Calculated properties

Formula	Case	Theory	Remark	Peak energy of the O K-edge absorption (5th of 5 peaks) [eV]
In-Ga-O in the amorphous phase (In:Ga at. ratio 1:5)	O atom (neighbours Ga at 1.98 Å (which has 6 O), In at 2.11 Å (5 O), In at 2.12 Å (5 O)), defect-free, melt-quenched sample 7, broadened by 1 eV, energy scale aligned to the experimental peak of ZnO	r²SCAN with half a core hole	such values missed their lab check; a learned potential made the glass	543.4